Simulation summary

According to LDA, Ge replacing Si (Ge_Si) (site 1 of 3) in tetragonal Ni₃Co₂Si₁₀ (I4/mmm) (10% Ge-doped) has a density of states within about 0.4 eV of the Fermi level of 0.195 states/eV per atom.

According to v2-sregTM, In replacing Ge (In_Ge) (site 1 of 3) in orthorhombic AlNi₃La₂Ge₄ (C222) (1 of 12 replaced) has a density of states within about 0.4 eV of the Fermi level of 0.436 states/eV per atom.

According to r2SCAN+rVV10, Ge2SbTe2Se (Pm) has a density of states within about 0.4 eV of the Fermi level of 0.221 states/eV per atom and an energy of mixing from Ge2SbSe3 and Ge2SbTe3 in the P21/m structure of 5.259 meV/atom.

According to HSE06+D3(BJ), Nb substituting for Ta (next to 6 S) in TaWS3Se (P1) (1 in 4) (remark: doubtful: the cells may differ in a second way, such as a distortion that only some of them made, so their differences needn't come from the stated change) has a density of states within about 0.4 eV of the Fermi level of 0.237 states/eV per atom.

At the HSE06 level, tetragonal GaZnRh₄Sc₂ (P4/mmm) shows a density of states within about 0.4 eV of the Fermi level of 0.245 states/eV per atom.

At the r2SCAN level, a neutral Zr interstitial (Zrᵢ) in hexagonal Al₃CuNiPdZr₃ (P-6) (27 atoms per supercell) shows a density of states within about 0.4 eV of the Fermi level of 0.552 states/eV per atom.

According to r2SCAN+SOC, Cd replacing Al (Cd_Al) in tetragonal AlTi₂ (I4/mmm) (1 of 9 replaced) has a density of states within about 0.4 eV of the Fermi level of 0.767 states/eV per atom.

According to SCAN, monoclinic In₃AlN₃As (Pm) has a density of states within about 0.4 eV of the Fermi level of 0.078 states/eV per atom.

According to HSE06+D3(BJ), Cl replacing S (Cl_S) (site 2 of 3) in orthorhombic ReMo₃S₆Te₂ (Pmm2) (8.33% Cl-doped) has a density of states within about 0.4 eV of the Fermi level of 0.148 states/eV per atom.

According to r2SCAN, Co7Pt6 (R-3m) has a density of states within about 0.4 eV of the Fermi level of 0.823 states/eV per atom, a spin polarisation near the Fermi level of -67.21 % and a largest spin moment on one atom of 2.139 μB.

According to HSE06, a neutral Ge-site vacancy (V_Ge) (10-fold site) in orthorhombic LaGe₅ (Immm) (24 atoms per supercell) has a density of states within about 0.4 eV of the Fermi level of 0.310 states/eV per atom.

At the HSE06 level, Cd replacing Sn (Cd_Sn) in rhombohedral SnZn₃Y₄ (R-3m) (14.3% Cd-doped) shows a density of states within about 0.4 eV of the Fermi level of 0.534 states/eV per atom.

At the OFR2 level, In replacing Pt (In_Pt) in Cu3Au-type SnPt₃ (1 of 24 replaced) shows a density of states within about 0.4 eV of the Fermi level of 0.381 states/eV per atom.

According to TM, Lu replacing Sc (Lu_Sc) in cubic NiRuSc₂ (Fm-3m) (1 of 16 replaced) has a density of states within about 0.4 eV of the Fermi level of 0.452 states/eV per atom.

According to r2SCAN, Mn substituting for Fe in Sc6FeTe2 (P-62m) (16.7% Mn) has a density of states within about 0.4 eV of the Fermi level of 0.782 states/eV per atom, a spin polarisation near the Fermi level of 7.69 %, a net spin moment of the cell of 9.511 μB and a largest spin moment on one atom of 2.808 μB.

At the r2SCAN-L level, tetragonal NbLuSi (P4/nmm) shows a density of states within about 0.4 eV of the Fermi level of 0.730 states/eV per atom.

According to LAK, P substituting for Se (site 3 of 3) in Sb4Se3 (C2/m) (1 in 18) has a density of states within about 0.4 eV of the Fermi level of 0.116 states/eV per atom.

According to r2SCAN, rhombohedral PtMo₃SeS₃Te₄ (R3m) has a density of states within about 0.4 eV of the Fermi level of 0.316 states/eV per atom and an energy of mixing from Mo3PtS4Te4 and Mo3PtSe4Te4 in the R3m structure of 10.05 meV/atom.

At the HISS level, Fe substituting for Au in Nb3Au2 (I4/mmm) (1 in 10) shows a density of states within about 0.4 eV of the Fermi level of 0.455 states/eV per atom, a spin polarisation near the Fermi level of 0.85 %, a net spin moment of the cell of 2.647 μB and a largest spin moment on one atom of 3.191 μB.

According to PBEsol, monoclinic Co₃Ir₆ScZr₂ (C2/m) has a density of states within about 0.4 eV of the Fermi level of 1.082 states/eV per atom, a spin polarisation near the Fermi level of -9.14 %, a shear modulus (Hill average) of 126.9 GPa, a Young's modulus (Hill average) of 326.4 GPa, a highest zone-centre vibration of the computed cell of 293.2 cm⁻¹ and a largest spin moment on one atom of 0.280 μB.

According to PBEsol, Cu replacing Pt (Cu_Pt) in A15 PtTa₃ (1 of 8 replaced) has a density of states within about 0.4 eV of the Fermi level of 0.955 states/eV per atom.

According to BEEF-vdW, monoclinic Pt₃PdCo₄ (Cm) has a density of states within about 0.4 eV of the Fermi level of 1.008 states/eV per atom, a spin polarisation near the Fermi level of -69.80 % and a largest spin moment on one atom of 1.919 μB.

At the HSE06 level, Ga substituting for Al (site 6 of 7) in MoAl4 (Cm) (1 in 24) shows a density of states within about 0.4 eV of the Fermi level of 0.254 states/eV per atom.

At the PBEsol level, Sb replacing Rh (Sb_Rh) in L12 Rh₃Ta (1 of 24 replaced) shows a density of states within about 0.4 eV of the Fermi level of 0.521 states/eV per atom.

According to r2SCAN, neutral N at an interstitial site (Nᵢ) in rhombohedral Sc₈PTe₃S₃ (R-3m) (30 atoms per supercell) has a density of states within about 0.4 eV of the Fermi level of 0.522 states/eV per atom.

According to r2SCAN+D3(BJ)-ATM+SOC, NaCl-type GaTe has a density of states within about 0.4 eV of the Fermi level of 0.375 states/eV per atom.

According to PBEsol, Nb replacing Te (Nb_Te) in orthorhombic Ag₂TeSe₄ (Pbam) (1 of 4 replaced) has a density of states within about 0.4 eV of the Fermi level of 0.456 states/eV per atom.

According to r2SCAN, tetragonal HgSn₂S₃ (I4/mmm) has a density of states within about 0.4 eV of the Fermi level of 0.267 states/eV per atom.

According to HSE06, Hf substituting for Nb in NbW2Ge2Si4 (Fmm2) (1 in 4) has a density of states within about 0.4 eV of the Fermi level of 0.169 states/eV per atom.

According to PBEsol, triclinic In₂PtPd₃Ca₄ (P1) has a density of states within about 0.4 eV of the Fermi level of 0.414 states/eV per atom, a shear modulus (Hill average) of 27.97 GPa, a Young's modulus (Hill average) of 73.78 GPa, a highest zone-centre vibration of the computed cell of 205.7 cm⁻¹, an energy of mixing from Ca2Pt2In and Ca2Pd2In in the C2/c structure of -1.862 meV/atom and a Poisson's ratio (Hill average) of 0.319.

According to r2SCAN+D3(BJ), neutral antisite Au on the In sublattice (Au_In) in tetragonal InZn₂Au₂ (P4/mbm) (30 atoms per supercell) has a density of states within about 0.4 eV of the Fermi level of 0.278 states/eV per atom.

At the r2SCAN level, orthorhombic Co₅Ti₆ (Cmmm) shows a density of states within about 0.4 eV of the Fermi level of 1.083 states/eV per atom.